According to r2SCAN meta-GGA, CdO₆PbSb₂ in No. 146 has a min. optical phonon freq. at Γ (imag. as negative) of 58.52 1/cm. According to vdW-DF-cx, AlAu₂GaSe₄ in No. 121 has a min. optical phonon freq. at Γ (imag. as negative) of -38.46 1/cm. At the DFT (PBEsol) level, AlGa₃N₃P in No. 160 shows a min. optical phonon freq. at Γ (imag. as negative) of 149.7 1/cm. At the DFT (PBEsol) level, ordered HgS₀.₂₅Te₀.₇₅ in No. 156 shows a min. optical phonon freq. at Γ (imag. as negative) of 16.41 1/cm. At the HSE06 hybrid DFT level, CN₂Ru₃ in No. 38 (with the lattice vectors of Ta₃CN₂) shows a min. optical phonon freq. at Γ (imag. as negative) of -266.7 1/cm. According to DFT (PBEsol), LiTiPtTl in F-43m has a min. optical phonon freq. at Γ (imag. as negative) of 140.3 1/cm, an average ε∞ of 23.05, an average lattice thermal conductivity at 300 K of 4.276 W/(m·K), a mean κ_lat of the monoisotopic crystal at T = 300 K of 4.297 W/(m·K), an isotropically averaged refractive index n(λ → ∞) of 4.801 and a birefringence (ne − no) of 0.000. According to r2SCAN meta-GGA, Sr₄Te₃ in No. 166 (uniaxial strain ε = +2% along [11-20]) has a min. optical phonon freq. at Γ (imag. as negative) of 37.43 1/cm. According to DFT (PBEsol), Mg₂O₇Si₂Sr in No. 44 has a min. optical phonon freq. at Γ (imag. as negative) of 132.7 1/cm, an average ε∞ of 3.226 and an isotropically averaged refractive index n(λ → ∞) of 1.796. According to MACE-MPA-0 (machine-learned potential), AgCrNi₂ in No. 123 (external pressure of 2.5 GPa) has a min. optical phonon freq. at Γ (imag. as negative) of 95.18 1/cm. According to MACE-MPA-0 (machine-learned potential), Ba5Sb2OSe in P4/mmm has a min. optical phonon freq. at Γ (imag. as negative) of -37.98 1/cm. At the HSE06 hybrid DFT level, Se₃Y₂ in No. 167 shows a min. optical phonon freq. at Γ (imag. as negative) of 63.72 1/cm. At the HSE06 hybrid DFT level, ordered InP₀.₅As₀.₅ in No. 156 shows a min. optical phonon freq. at Γ (imag. as negative) of 31.35 1/cm. At the HISS level, Lu2AsBi in R-3m (+1.2% biaxial strain in the (0001) plane) shows a min. optical phonon freq. at Γ (imag. as negative) of 82.56 1/cm. At the MACE-MPA-0 (machine-learned potential) level, AsMg₂Ni₄P₃ in No. 38 shows a min. optical phonon freq. at Γ (imag. as negative) of 36.20 1/cm. According to rVV10, Ga₂In₂STe₃ in No. 156 has a min. optical phonon freq. at Γ (imag. as negative) of 16.96 1/cm. At the r2SCAN meta-GGA level, MgRh₄Zn₃Zr₄ in No. 107 (uniaxial strain ε = -1.6% along [001]) shows a min. optical phonon freq. at Γ (imag. as negative) of 54.39 1/cm. At the r2SCAN meta-GGA level, MgIn2O4 in Imma shows a min. optical phonon freq. at Γ (imag. as negative) of 111.1 1/cm, an average lattice thermal conductivity at 300 K of 18.95 W/(m·K) and a mean κ_lat of the monoisotopic crystal at T = 300 K of 19.02 W/(m·K). According to DFT (PBEsol), SrMgS4 in I222 has a min. optical phonon freq. at Γ (imag. as negative) of 93.77 1/cm, an average ε∞ of 6.343 and an isotropically averaged refractive index n(λ → ∞) of 2.518. According to PET-OMat-S (machine-learned potential), Si₃Ti₂V in No. 38 ((100) biaxial strain, ε = -1.6%) has a min. optical phonon freq. at Γ (imag. as negative) of 163.0 1/cm. At the MACE-MPA-0 (machine-learned potential) level, CrHf₄ in No. 87 shows a min. optical phonon freq. at Γ (imag. as negative) of 38.56 1/cm. At the DFT (PBEsol) level, Cu₄Si in No. 87 (uniaxial strain ε = +0.75% along [001]) shows a min. optical phonon freq. at Γ (imag. as negative) of 132.4 1/cm. According to SevenNet-0 (machine-learned potential), MoNbP₃V in No. 146 ((0001) biaxial strain, ε = -1.6%) has a min. optical phonon freq. at Γ (imag. as negative) of 104.3 1/cm. According to HSE06 hybrid DFT, Al₃Pd₂Sr in No. 191 (with the lattice vectors of SrCu₂Al₃) has a min. optical phonon freq. at Γ (imag. as negative) of 100.2 1/cm. According to r²SCAN+D3(BJ), hexagonal O₃Y₂ in No. 164 ([0001], [11-20] shear strain component = +3.6%) has a min. optical phonon freq. at Γ (imag. as negative) of 141.7 1/cm, an average ε∞ of 4.120 and an isotropically averaged refractive index n(λ → ∞) of 2.030. Experimentally, unstrained O3Y2 (Ia-3) has an electronic permittivity of 3.7 (square of refractive index). Experimentally, unstrained O3Y2 (cubic, Ia-3) has a refractive index of 1.93 (at 589 nm). At the DFT (PBEsol) level, AlAsGaIn₂Sb₃ in No. 1 ((001) biaxial strain, ε = -1%) shows a min. optical phonon freq. at Γ (imag. as negative) of 44.26 1/cm. At the CAM-B3LYP level, Cd2Mg2SSe3 in Amm2 shows a min. optical phonon freq. at Γ (imag. as negative) of 43.27 1/cm. According to DFT (PBEsol), AgCu₃Ta₆ in No. 38 has a min. optical phonon freq. at Γ (imag. as negative) of 62.41 1/cm. According to r2SCAN meta-GGA, MgSnTe₂ in No. 166 (external pressure of 1 GPa) has a min. optical phonon freq. at Γ (imag. as negative) of 47.05 1/cm. At the r2SCAN meta-GGA level, Ge₄Hf₄NiPt₃ in No. 160 shows a min. optical phonon freq. at Γ (imag. as negative) of 50.49 1/cm, an average lattice thermal conductivity at 300 K of 11.42 W/(m·K), a phonon thermal conductivity perpendicular to the c-axis at 300 K of 12.81 W/(m·K), a c-axis phonon thermal conductivity κph at T = 300 K of 8.626 W/(m·K) and a mean κ_lat of the monoisotopic crystal at T = 300 K of 11.60 W/(m·K). According to rVV10, Ge3S4Se2 in P3m1 has a min. optical phonon freq. at Γ (imag. as negative) of 21.76 1/cm. According to DFT (PBEsol), Si₆TiVW in No. 42 has a min. optical phonon freq. at Γ (imag. as negative) of 132.3 1/cm, an electron-phonon interaction constant lambda of 0.278 and a 300 K electron mean free path of 9.195 nm. At the DFT (PBEsol) level, ordered Hf₁.₅Ti₀.₅Rh in No. 99 ((001) biaxial strain, ε∥ = -2.25%, ε⊥ = 0) shows a min. optical phonon freq. at Γ (imag. as negative) of 73.40 1/cm.